DFT results

compound; space group; case; method; effective mass of electrons [mₑ]
B₂CSe; R3m; 2D sheet, 1 layer; rev-vdW-DF2; 0.45
MgZnGe₂O₆; Cm; -; GGA-PBE; 0.29